DFT results

With r2SCAN meta-GGA, we obtain for Hf2Re3Mn (P63/mmc) a ΔE_f of -0.44 eV per atom. Calculations on HfZr2N4 (Pnma) with r2SCAN meta-GGA yield a ΔE_f of -1.75 eV per atom. With r2SCAN meta-GGA, we obtain for ScGe (Cmcm) a ΔE_f of -0.90 eV per atom. With r2SCAN+rVV10, we obtain for 2H-LaBr₂ a ΔE_f of -2.06 eV per atom. Calculations on In₅Sn₂Bi₅ (C2/m) with r2SCAN+rVV10 yield a ΔE_f of 0.09 eV per atom. With HSE06+D3, we obtain for chalcopyrite AgGaS2 (I-42d) a ΔE_f of -0.63 eV per atom. As measured, it has a formation enthalpy of -302.8 kJ/mol (298 K, EMF). With r2SCAN meta-GGA, we obtain for Li₂ThN₂ (P3̄m1) a ΔE_f of -1.21 eV per atom. Calculations on Zr₇RhPd₁₆Ga₈ (Fm3̄m) (no spin) with r2SCAN meta-GGA yield a ΔE_f of -0.68 eV per atom. With r2SCAN+rVV10, we obtain for NaTi₅Te₁₀ (P1̄) a ΔE_f of -0.85 eV per atom. Calculations on YMg₇Ni₁₆O₃₂ (I4̄2m) with r2SCAN+U yield a ΔE_f of -1.60 eV per atom. With DFT (PBEsol), we obtain for PtS-type PtO a ΔE_f of -0.28 eV per atom. As measured, it has a formation enthalpy of -71.2 kJ/mol, or -0.369 eV/atom (298 K). Calculations on (H₃O)₄HfNbF₁₂ (P1̄) with r2SCAN+rVV10 yield a ΔE_f of -2.13 eV per atom. With r2SCAN+rVV10, we obtain for OsAl₃ (P4₂/mnm) a ΔE_f of -0.42 eV per atom. With optB88-vdW, we obtain for 1T-PtS₂ a ΔE_f of -0.41 eV per atom. As measured, it has a formation enthalpy of -26.4 kcal/mol, or -0.382 eV/atom (298 K). Calculations on Cu3MnTe4 (P-43m) with r2SCAN+rVV10 yield a ΔE_f of -0.18 eV per atom. Calculations on distorted-rutile NbO₂ (I4₁/a) with r2SCAN+rVV10 yield a ΔE_f of -2.83 eV per atom. Experimentally, NbO2 (I41/a) has a formation enthalpy of -387.8 kcal/mol for Nb2O4 (298 K). With r2SCAN meta-GGA, we obtain for Hf₂TaC₃ (C2/m) a ΔE_f of -0.99 eV per atom. With r2SCAN+rVV10, we obtain for Rh₄SnSb₃ (Pm) a ΔE_f of -0.56 eV per atom. With r2SCAN meta-GGA, we obtain for RuB (P6̄m2) a ΔE_f of -0.36 eV per atom. With HSE06 hybrid DFT, we obtain for MgB₂C₂ (I4/mcm) a ΔE_f of -0.03 eV per atom. With HSE06 hybrid DFT, we obtain for Bi₃SbTe₆ (P2₁/m) a ΔE_f of -0.19 eV per atom. With r2SCAN+U, we obtain for MnGa7Mo8O32 (Fmm2) a ΔE_f of -2.02 eV per atom. With r2SCAN meta-GGA, we obtain for HfZr₂N (C222₁) a ΔE_f of -1.04 eV per atom. Calculations on CaGa₄O₇ (C2/c) with HSE06 hybrid DFT yield a ΔE_f of -2.19 eV per atom. With r2SCAN meta-GGA, we obtain for Y₁₁Rh₄In₉ (Cmmm) a ΔE_f of -0.78 eV per atom. Calculations on CdMn2O4 (I41/amd) with r2SCAN meta-GGA yield a ΔE_f of -1.87 eV per atom. Calculations on CeThSi4 (I-4m2) with r2SCAN meta-GGA yield a ΔE_f of -0.64 eV per atom. With r2SCAN meta-GGA, we obtain for Mn₃Si (P6₃/mmc) a ΔE_f of -0.21 eV per atom. In the lab, Mn3Si (Fm-3m) shows a formation enthalpy of -103 kJ/mol (298 K). Calculations on SrSn₃ (R3̄m) with r2SCAN+rVV10 yield a ΔE_f of -0.44 eV per atom. With HSE06 hybrid DFT, we obtain for PbNiIO₆ (P312) a ΔE_f of -0.68 eV per atom. Calculations on Rb₂HgSnS₄ (I4̄) (no spin) with HSE06 hybrid DFT yield a ΔE_f of -0.82 eV per atom. With r2SCAN meta-GGA, we obtain for Sc₂Mg₂Hf (P6₃/mmc) a ΔE_f of 0.01 eV per atom.